- organosilicate glass (SiCOH) with 25% of its bridges as Si-CH2-Si (Si32C16O48H32 model), reaction Si-C + NH3 → Si-NH2 + H-C of one molecule with one Si-C bond, at one 1.86 Å bond picked for a low transition state, with the attacked Si bonded to 2 O and 2 C, and the leaving C to 2 H and 2 Si at angles of 105°, 106° and 126° to the bond: r2SCAN+rVV10 (remark: the glass is a bond-switching model) calculated gap of the cell at Γ (before the molecule comes) 5.50 eV, calculated gap of the cell at Γ (with the molecule beside it, before it reacts) 5.03 eV, calculated gap of the cell at Γ (at the transition state) 3.28 eV, calculated gap of the cell at Γ (in the product) 5.16 eV
- CN adlayer on the Si-terminated TaSi2(10-12) surface, 1.53 nm² cell: r2SCAN+rVV10//rev-vdW-DF2 (remark: not checked against measurements; the surface itself rearranges; may be far too high, as forms that rebuild the surface were set aside) mean formation energy per adsorbate (11.8 per nm², against CH4(g), NH3(g) and H2(g)) 2.84 eV